{"compound": "KUNbO6", "space_group": "Pnma", "method": "r²SCAN+SOC", "spin-orbit-induced spin splitting in the valence band [meV]": 0.00, "valence-band spin-splitting constant [eV Å]": 0.00, "conduction-band spin splitting [meV]": 0.00, "spin-splitting parameter α of the conduction band [eV Å]": 0.00}